We ran DFT (PBEsol) on Pb2SeTe (No. 25) and found that its average volume per atom is 31.3 Å³/atom.
When gold aluminum iodide (AuAlI4) (No. 82) is calculated with r2SCAN meta-GGA, the average volume per atom is 39.9 Å³/atom.
When Zr3STe3Se2 (P1) is calculated with r²SCAN+D3(BJ), the average volume per atom is 28.3 Å³/atom.
We ran HSE06 hybrid DFT on C4Ca2N4S3Se (No. 1) and found that its average volume per atom is 18.2 Å³/atom.
When barium thallium tantalum oxide (Ba2TlTaO6) (No. 225) is calculated with BEEF-vdW, the average volume per atom is 15.6 Å³/atom.
When the Rh-Pt compound RhPt (No. 123) is calculated with r2SCAN meta-GGA, the average volume per atom is 14.5 Å³/atom.
We ran BEEF-vdW on calcium molybdenum oxide (CaMo2O4) (No. 141) and found that its average volume per atom is 12.3 Å³/atom.
We ran DFT-LDA on CaRh2GaSi (I4mm) (at 15 GPa) and found that its average volume per atom is 15.2 Å³/atom.
When the In-Hf-Zn compound In2HfZn3 (No. 123) is calculated with r2SCAN meta-GGA, the average volume per atom is 19.0 Å³/atom.
When double perovskite barium indium tantalate is calculated with PET-OMat-S (machine-learned potential), the average volume per atom is 14.8 Å³/atom.
We ran OFR2 on manganese germanide (Mn2Ge) (No. 194) (-0.5% biaxial strain in the (0001) plane) and found that its average volume per atom is 12.3 Å³/atom.
When barium zirconium tin oxide (Ba2ZrSnO6) (No. 225) is calculated with SevenNet-l3i5 (machine-learned potential), the average volume per atom is 15.0 Å³/atom.
We ran HSE03 on CaNi4O8 (R-3m) and found that its average volume per atom is 11.9 Å³/atom.
We ran DFT (PBEsol) on the Ti-Ru compound Ti4Ru (No. 166) and found that its average volume per atom is 15.5 Å³/atom.
When As3SY4 (No. 65) is calculated with HISS, the average volume per atom is 23.6 Å³/atom.
We ran r2SCAN meta-GGA on PS3Sb2Sc6 (No. 12) and found that its average volume per atom is 20.4 Å³/atom.
We ran SOGGA on lutetium rhodium boride (LuRh3B2) (No. 191) and found that its average volume per atom is 12.6 Å³/atom.
We ran PET-OMat-S (machine-learned potential) on NiCuTe (F-43m) (-2% biaxial strain in the (001) plane) and found that its average volume per atom is 16.8 Å³/atom.
We ran DFT (PBEsol) on CaNiGa6 (P4/mmm) and found that its average volume per atom is 17.4 Å³/atom.
We ran DFT (PBEsol) on the Ti-In compound Ti2In (No. 194) and found that its average volume per atom is 17.9 Å³/atom.
We ran DFT-LDA on wolframite-type ScTaO4 (P2/c) (-1% uniaxial strain along [010]) and found that its average volume per atom is 11.3 Å³/atom.
We ran HSE12 on Ba2SrAs2 (P-3m1) and found that its average volume per atom is 36.3 Å³/atom.
We ran r²SCAN+SOC on AgCu5 (P4/mmm) (+0.75% uniaxial strain along [110]) and found that its average volume per atom is 12.5 Å³/atom.
When K4Li4SeTe3 (No. 6) is calculated with optPBE-vdW, the average volume per atom is 28.1 Å³/atom.